First-principles data

Formula	Space group	System	Theory	Remark	Result
KCaHgSb	P-43m, no. 215	on the lattice of KBaHgSb	PBEsol	doubtful	directional harmonic mean hole mass ⟨1/m_h*⟩⁻¹ 0.476 m0
Ca2LaInSi	I4mm, no. 107	-	PET-MAD-S 1.6 (machine-learned potential)	-	B_0 50 GPa
YAuO2	P63/mmc	-	PBEsol	-	enthalpy of formation -2.31 eV/atom
Sc2TiGe	Cmcm, no. 63	-	PBEsol	doubtful: it relaxed to a cell whose proportions differ from the given one's by over 8%	polycrystalline longitudinal sound velocity 5.295 km s⁻¹; transverse elastic wave velocity in the polycrystal 2.614 km s⁻¹; Θ_D (elastic) 331.7 K
C2H3AgClN	P21/m, no. 11	-	SG4	-	directional harmonic mean hole mass ⟨1/m_h*⟩⁻¹ 2.626 m0
U4ReOsAl6	P-3m1, no. 164	+4.5% uniaxial strain along [0001], other dimensions held	MS-B86bl	-	DOS within ~0.4 eV of E_F 1.464 states/eV per atom; spin polarization ratio near the Fermi energy 54.32 %; largest single-site spin moment (m_max) 2.193 μB
Zn2Si2As3Sb	C2, no. 5	-	SevenNet-0 (machine-learned potential)	-	G_Hill 16.54 GPa; Hill Young's modulus E_H 45.57 GPa; Poisson's ratio ν_H in the Hill approximation 0.378; polycrystalline longitudinal sound velocity 4.238 km s⁻¹; transverse elastic wave velocity in the polycrystal 1.879 km s⁻¹; Θ_D (elastic) 220.0 K
Be2Hg6S5Se3	P3m1	-	r²SCAN	-	volume per atom 24.2 A^3/atom
Fe14CoCd	Cmmm, no. 65	-	PBEsol	-	enthalpy of formation 0.12 eV/atom
Pd5Ag4	I4/m	-	PBEsol	-	volume per atom 15.5 A^3/atom
Mg2Hf2SbAs	Cmcm, no. 63	-0.5% biaxial strain in the (001) plane	r²SCAN	-	DOS within ~0.4 eV of E_F 0.405 states/eV per atom; ΔE vs. the undeformed cell 0.686 meV per atom; half-trace of the in-plane stress tensor (compression negative) -1.045 GPa
Cu7Au2	P-31m, no. 162	-	SevenNet-l3i5 (machine-learned potential)	-	B_0 159 GPa